Computed values

We ran DFT-PBEsol on Ag1 Cu1 Mg1 Zn6 (Cm, monoclinic) (remark: doubtful: the cell and its end members may not have kept one structure) and found that its MgCu₂Zn₆–MgAg₂Zn₆ mixing energy (C2/m endmembers as reference) is 6.573 meV atom⁻¹.